Calculated properties

Compound & System & Functional & Remark & Result \\
\hline
EtSH adsorbed on dried amorphous SiO2, with strained, exposed Si and 1.4 free OH per nm² & non-dissociative adsorption, θ = 0.69 nm⁻² & RPBE-D3//r2SCAN+rVV10 & the same calculation in r2SCAN+rVV10 missed its lab check; one small patch, and a learned potential made the glass; the surface is metastable, as it has a lower form; at best metastable, as a reacted form is lower in r2SCAN+rVV10 & energy of adsorption, negative when adsorption is favorable -0.93 eV \\
H$_2$/Si(100)-(2×1) with NH$_2$ and H on opposite ends of each dimer and every NH$_2$ on the same side of the row & non-dissociative adsorption, θ = 0.85 nm⁻² & HSE06-D3//r2SCAN+rVV10 & not checked against measurements & energy of adsorption, negative when adsorption is favorable -0.09 eV \\
Ru(EtCp)2 adsorbed on amorphous HfO2 with 6.7 OH per nm² & non-dissociative adsorption, θ = 0.84 nm⁻² & HSE06-D3//r2SCAN+rVV10 & not checked against measurements; one small patch, and a learned potential made the glass & energy of adsorption, negative when adsorption is favorable -1.64 eV \\
SiH3(NMe2) adsorbed on Ge(100)-(2×1), with one H on each dimer atom & coverage 0.78 per nm², intact & rev-vdW-DF2//r2SCAN+rVV10 & not checked against measurements & energy of adsorption, negative when adsorption is favorable -0.33 eV \\
dmbd adsorbed on Ru(0001) & dmbd: 2,3-dimethylbutadiene & r2SCAN+rVV10//rev-vdW-DF2 & the same calculation in rev-vdW-DF2 missed its lab check & E$_{ad}$ (negative = bound) -2.95 eV; E$_f$ (vs. CH$_4$(g), H$_2$(g)) 3.56 eV \\
HCl bound to hydroxylated α-Al$_2$O$_3$(0001), areal density of bridging OH 15.3/nm² & non-dissociative adsorption, θ = 0.73 nm⁻² & HSE06-D3//r2SCAN+rVV10 & not checked against measurements; at best metastable, as a reacted form is lower in r2SCAN+rVV10 & energy of adsorption, negative when adsorption is favorable -0.51 eV \\
SiMe3(OMe) adsorbed on hydroxylated anatase TiO2(001), with 4.7 terminal OH per nm² & non-dissociative adsorption, θ = 0.78 nm⁻² & HSE06-D3//r2SCAN+rVV10 & not checked against measurements; the real surface's reconstruction is left out & energy of adsorption, negative when adsorption is favorable -0.97 eV \\
Ru(EtCp)2 adsorbed on 4H-SiC(0001), with one OH on each top Si atom & coverage 1.02 per nm², intact & r2SCAN+rVV10 & not checked against measurements; an idealized termination & energy of adsorption, negative when adsorption is favorable -0.79 eV \\